First-principles data

W(110) with no preadsorbed species, band of the antisymmetric deformation of CH3 bonded to N (the lower in wavenumber of 2 such; 2 modes per cell) at the reacting site after the step SiMe3(NMe2) → SiMe3* + NMe2*, 1.1 nm² cell | rev-vdW-DF2 (remark: such values missed their lab check in r2SCAN+rVV10; the product may have lower forms) | harmonic wavenumber (intensity-weighted mean) 1338 cm-1
bare m-HfO2(-111) surface, Si atom (bonded to 4 O, and to O of the surface) of intact adsorbed Si(OEt)4, coverage 0.76 per nm² | r2SCAN on r2SCAN+rVV10 geometries | Bader charge of Si (ground state) 3.21 e | Bader charge of Si (with the core hole, counting its charge) 3.33 e | adsorbate's gain of Bader electrons with the core hole (which overstates the charge transfer) 0.28